Simulation summary

Within rev-vdW-DF2, Sb in place of one Mo atom 0.7 Å below the Mo(111) surface (Sb relaxes off the site) (remark: this method missed its lab check on pure metals) is found to have a substitution energy (Sb taken from gaseous SbH3 minus 3/2 H2, Mo returned to solid Mo) of -2.18 eV and a segregation energy (from the like site 5.2 Å deep, negative if this site is favored) of -1.88 eV.
Si/Ti-terminated Ti5Si3(0001) with one Si atom 2.6 Å below the surface replaced by I was studied in r2SCAN+rVV10 on rescaled rev-vdW-DF2 geometries (remark: the same calculation in rev-vdW-DF2 missed its lab check on pure metals; the slab may have a lower magnetic state), where its substitution energy (I taken from gaseous HI minus ½ H2, Si returned to solid Si) equals 2.48 eV.
Within RPBE on rescaled rev-vdW-DF2 geometries, Pd substituting for one Mo atom at a depth of 1.7 Å in Si-terminated hexagonal MoSi2(10-11) (remark: the same calculation in rev-vdW-DF2 missed its lab check on pure metals) is found to have a substitution energy (Pd taken from solid Pd, Mo returned to solid Mo) of 0.67 eV and a segregation energy (from the like site 4.6 Å deep, negative if this site is favored) of -0.71 eV.
Within rev-vdW-DF2, Cu-for-Ti substitution at one site 4.2 Å below the TiN(100) surface (remark: this method missed its lab check on pure metals) is found to have a substitution energy (Cu taken from solid Cu, Ti returned to solid Ti) of 4.77 eV.